DFT results

1. rhombohedral In5Ga2As7 [R3m], V_In⁰ defect (site 2 of 5), 42-site supercell: r2SCAN0 calculated electronic gap between occupied and empty levels 0.000 eV, largest local magnetic moment (spin contribution) 0.125 μB
2. rhombohedral Mg3Zn4Se7 [R3m], Bi_Se defect (site 7 of 7), sublattice concentration 1/21: r2SCAN+D4 calculated electronic gap between occupied and empty levels 0.218 eV
3. orthorhombic AgAlO2 [Pna21], Ta_Al defect, sublattice concentration 1/8: HISS calculated electronic gap between occupied and empty levels 1.817 eV
4. rhombohedral Ba3NiO4 [R-3c], Nb_Ni defect, sublattice concentration 1/4: PBEsol (remark: doubtful: the run may have ended in a false, metastable or unconverged electronic or spin state) calculated electronic gap between occupied and empty levels 0.000 eV
5. CuSO3 [C2/m]: HSE03 calculated electronic gap between occupied and empty levels 2.320 eV, largest local magnetic moment (spin contribution) 0.721 μB
6. trigonal Sb3Te2S [P-3m1], P_Sb defect (site 2 of 3), sublattice concentration 1/18: HISS (remark: doubtful: the k-points may have missed a band edge, or a crossing of bands) calculated electronic gap between occupied and empty levels 0.158 eV
7. wurtzstannite Cu2ZnSnS4, O_S defect (site 3 of 3), sublattice concentration 1/16: HSE06 calculated electronic gap between occupied and empty levels 1.238 eV
8. monoclinic Ba3PtAs4 [C2/m], Co_Pt defect, sublattice concentration 1/5: PBEsol (remark: doubtful: the moment doesn't fit the electron count, so bands are partly filled on this k-mesh) calculated electronic gap between occupied and empty levels 0.000 eV
9. monoclinic Ga3Al5N4P4 [Pm]: PBEsol calculated electronic gap between occupied and empty levels 0.000 eV
10. Sc4GaN5 [I4/mmm]: PBEsol calculated electronic gap between occupied and empty levels 0.025 eV
11. cubic VCo3Se4 [P-43m], As_Se defect, 25% As substitution: HSE06 calculated electronic gap between occupied and empty levels 0.000 eV
12. monoclinic Y6TaNbO14 [C2/m], Nb_i⁰ defect, 44-site supercell: DD-PBE0 calculated electronic gap between occupied and empty levels 2.521 eV, total spin moment ms of the cell 1 μB, largest local magnetic moment (spin contribution) 0.496 μB
13. rhombohedral ZnAl2SnO6 [R3], V_Al⁰ defect (site 1 of 2), 40-site supercell: DSH calculated electronic gap between occupied and empty levels 2.717 eV, total spin moment ms of the cell 3 μB, largest local magnetic moment (spin contribution) 0.686 μB
14. triclinic In2Ga2PAs3 [P1], Sn_In defect (site 1 of 4), sublattice concentration 1/8: PBEsol (remark: doubtful: it relaxed to a cell whose proportions differ from the given one's by over 8%) calculated electronic gap between occupied and empty levels 0.000 eV
15. monoclinic Nb2AsP [C2], C_As defect (site 1 of 3), 25% C substitution: HSE06 calculated electronic gap between occupied and empty levels 0.000 eV
16. cubic LaCu4In [F-43m]: optB86b-vdW calculated electronic gap between occupied and empty levels 0.102 eV
17. orthorhombic SnGe15 [Amm2], V_Ge⁰ defect (site 4 of 11), 32-site supercell: r2SCAN calculated electronic gap between occupied and empty levels 0.000 eV
18. triclinic RbSO4F [P-1], N_O defect (site 4 of 4), sublattice concentration 1/16: HSE06 calculated electronic gap between occupied and empty levels 3.994 eV, total spin moment ms of the cell 1 μB, largest local magnetic moment (spin contribution) 0.489 μB
19. orthorhombic BaSrSi [Pnma], Ca_Ba defect, sublattice concentration 1/8: PBEsol calculated electronic gap between occupied and empty levels 0.000 eV
20. NbAs2 [C2/m]: MS1 calculated electronic gap between occupied and empty levels 0.000 eV
21. Ga7PAs6 [Cm], neutral As vacancy (site 2 of 6), 28-atom cell: optPBE-vdW calculated electronic gap between occupied and empty levels 0.000 eV
22. β-InSe [P63/mmc], Al_Se defect, sublattice concentration 1/16: LDA (remark: doubtful: the moment doesn't fit the electron count, so bands are partly filled on this k-mesh) calculated electronic gap between occupied and empty levels 0.000 eV
23. cubic antiperovskite Ca3SnO, C_O defect, sublattice concentration 1/8: TM (remark: doubtful: the moment doesn't fit the electron count, so bands are partly filled on this k-mesh) calculated electronic gap between occupied and empty levels 0.000 eV
24. monoclinic Ga6Al2P3As5 [Pm], As_Al⁰ defect (site 2 of 2), 32-site supercell: LDA calculated electronic gap between occupied and empty levels 0.000 eV